Formula & Space group & System & Theory & Remark & Result \\
\hline
a-Hf$_2$Si$_2$O$_5$N$_2$ & - & reaction Hf-O + H2 → Hf-H + H-O of one molecule with one Hf-O bond, at one 2.21 Å bond picked for a low transition state, with the attacked Hf bonded to 6 O, and the leaving O to 3 Hf at angles of 99° and 137° to the bond & r²SCAN+rVV10 & this method missed its lab check on reaction energies; a learned potential made the glass; other bonds change too; the search is unsure in glasses with a metal; the attacked bond doesn't fully break & reaction free energy (25 °C, 1 bar of each gas) 0.71 eV; reaction free energy (400 °C, 1 bar of each gas) 1.21 eV; reaction free energy (900 °C, 1 bar of each gas) 1.87 eV \\
CH$_3$CH$_2$I* → C$_2$H$_5$* + I* step on ruthenium(0001) carrying 3.1 preadsorbed N,N'-dimethylacetamidinate (Me-amd) ligands per nm² & - & 1.59 nm² cell, Me-amd: N,N'-dimethylacetamidinate & harmonic transition-state theory on RPBE//rev-vdW-DF2 & any barrier to entering the layer is left out & log10 of the reactive sticking coefficient at 300 °C, neglecting site blocking by the layer -20.1 \\
near-interface H interstitial at coherently strained In$_{0.5}$Ga$_{0.5}$As on InP(001) & - & 8.9 Å into the In0.5Ga0.5As from interface 1, bonded to 1 As at charge +1, bonded to 1 Ga at charge -1 & r²SCAN & one site in one model; the same calculation in HSE06 missed its lab check & effective electron correlation energy, U_eff, of the defect in charge state 0 -0.57 eV \\
elementary step N$_2$O* → N$_2$* + O* on Cl-covered Ir(111) with 7.8 preadsorbed Cl atoms per nm² & - & 1.03 nm² cell & harmonic transition-state theory on optB88-vdW//rev-vdW-DF2 & the same calculation in rev-vdW-DF2 missed its lab check on clean surfaces' barriers; the layer rearranges into a higher form than its reference, and a lower one may exist; the search may have missed a lower arrangement of the layer & log10 of the forward rate coefficient in s⁻¹ at 200 °C 6.6; log10 of the forward rate coefficient in s⁻¹ at 300 °C 7.2; log10 of the forward rate coefficient in s⁻¹ at 400 °C 7.7; log10 of the backward rate constant in site⁻¹ s⁻¹ at 300 °C and unit coverages -3.5; log10 of the reactive sticking coefficient at 300 °C, neglecting site blocking by the layer -5.2 \\
film of SiO$_2$ on (001) Si$_{0.5}$Ge$_{0.5}$ fully strained to Si & - & Si atom (bonded to 3 O at 1.62 to 1.65 Å and 1 Si at 2.51 Å; 1.3 Å from the defect's centre; 5.3 Å into the amorphous SiO2 from the interface) at an O vacancy (charge 0; 4.5 Å into the amorphous SiO2 from the interface) in a stack & HSE06 ΔSCF & atoms' shifts narrowly missed their lab check; one small model of the interface; the alloy is an ordered stand-in; the frozen core made Si's shifts 12% too large in test molecules & ΔE$_B$(Si 2p) relative to the same atom in the defect-free system -0.59 eV \\
H-free a-SiO_xC_y with 9 at.% C (cell composition Si$_{42}$C$_{10}$O$_{64}$) & - & reaction Si-O + H2S → Si-SH + H-O of one molecule with one Si-O bond, at one 1.67 Å bond picked as typical, with the attacked Si bonded to 3 O and 1 C, and the leaving O to 2 Si at an angle of 131° to the bond & PBE0-D3(BJ) on r²SCAN+rVV10 geometries & not checked against measurements; the glass is a bond-switching model & ΔE(free molecule + empty glass → pre-reaction complex) -0.53 eV \\
C on Si's site near the interface of nitrided SiO2 on the polar faces of 4H-SiC & - & 1.1 Å into the 4H-SiC from interface 2, the C face, (000-1), of 4H-SiC against nitrided SiO2, at a site bonded to 2 C + 2 N, Fermi level at the VBM of 4H-SiC, against graphite and Si & HISS & one site in one model; its depth differs with its charge; not checked against measurements & formation energy, charge state -4 19.00 eV \\
β-Si3N4 & P63/m & B on Si's site next to Ti on Si's site, in its lowest form at each charge & HSE06 & the pair may not be bound; not checked against measurements & (−/2−) double acceptor level above the valence band 4.08 eV; pressure derivative of the (-1/-2) level position above the valence-band maximum 20 meV/GPa; pressure dependence of the (-1/-2) level depth below E$_C$, d(E$_C$ − E$_T$)/dP -6 meV/GPa \\
clean Si(001)-2×1 with a lateral cell of four dimers & - & neutral S atom on Si's site, 1.18 nm² cell & HSE06-D3(BJ)//r²SCAN+rVV10 & r2SCAN+rVV10 missed its lab check; its electronic state is in doubt; the dopant has lost some of that site's bonds & energy change on moving the atom from the ninth to the sixth layer -0.34 eV \\
disilicon dinitride oxide & - & O knock-on, sinoite structure, axes c < b < a, bonded to 2 Si, 200-atom cell at 0 K, kicked along [-0.18 0.26 1], 61° from pointing at a bonded neighbour, on a line that passes 1.3 Å from the N atom 2.5 Å ahead, one trajectory after a recoil of 18.8 eV & PBEsol on r²SCAN geometries & not checked against measurements & excess energy of the relaxed damaged cell over the undamaged cell 6.98 eV \\
a Si vacancy near the interface of Si2N2O on Si(001) & - & 9.0 Å into the Si from interface 2, at a site bonded to 4 Si & HSE06 & one site in one model; the defect moves or rebonds away from this site; this method missed its lab check & ε(-1/-2) − E$_{VBM}$, Si 0.93 eV; E$_C$ − E$_t$ (-1/-2, Si) 0.19 eV; E$_t$ − E$_v$ (-1/-2), a-Si$_2$N$_2$O 2.74 eV; (-1/-2) charge transition level below the CBM of amorphous Si$_2$N$_2$O 2.27 eV \\
Hf & P63/mmc & dissolved Au & r²SCAN & this method missed its lab check on differences between solutes & Q$_{vac}$ (equilibrium, from the most stable site) 3.20 eV \\
CsCl-type RuAl bicrystal with Ru-for-Al substitution at its Σ5 (210)[001] symmetric tilt boundary & - & 2.51 solute atoms per nm² & LDA + Landauer transport & the same calculation in r2SCAN missed its lab check on pure metals' clean boundaries; the functionals differ on the solute's moment; may not be converged; its magnetic state is unsure & RA_↑ 3.65 fΩ m²; specific resistance of the spin-down channel 3.65 fΩ m² \\
shorted metal-ferroelectric-metal structure of Pca2_1 Hf$_{0.5}$Zr$_{0.5}$O$_2$(001) with Mo(110) as top and bottom electrodes & - & 8 cation planes thick, ordered alloy, bcc Mo strained to fit the film, abrupt single-domain model, polarization counted from cubic fluorite, with Zn in place of all the outermost cations and 1 O removed for each outermost cation at its top interface, at the top electrode & PBEsol on r²SCAN+rVV10 geometries & the same calculation in r2SCAN+rVV10 missed its lab check; includes any change in the interface's bonding & change in electron Schottky barrier height on polarization reversal (P away from minus toward the electrode) 0.65 eV \\
an O vacancy in amorphous In-Sc oxide (In:Sc = 5:1) & - & mean over 3 sites with 4 In around the O site, Fermi level at the conduction band minimum, against ½O2 & HSE06 & a learned potential made the glass; not checked against measurements; at some sites another trap is over 1 eV lower & formation energy of the defect in the 0 charge state 3.31 eV \\
amorphous In-Ga-Zn oxide (In:Ga:Zn = 3:1:1) & - & In atom (bonded to 6 O; 3.76 Å from the defect) at interstitial H (charge -1; as H on metal; nearest metals In at 1.7 Å, Ga at 2.4 Å, Ga at 2.9 Å, In at 2.9 Å and In at 3.2 Å) & r²SCAN & not checked against measurements; a learned potential made the glass; usually not the lowest form at this charge; without the cell's charged background, about 0.2 eV higher per unit of positive charge; with the core hole its sign may differ & initial-state In 1s core-level shift (CLS) from the mean In binding energy in the defect-free film -0.06 eV; initial-state chemical shift of the In 1s XPS binding energy from the same atom's defect-free value 0.00 eV \\